Calculated properties

We ran r²SCAN+rVV10 on Ag1 Ga1 Te2 (R3m) (at T = 300 K) and found that its median free path (heat carriers) is 12 nm, its median speed (heat carriers) is 1.4 km/s and its median lifetime (heat carriers) is 7.8 ps.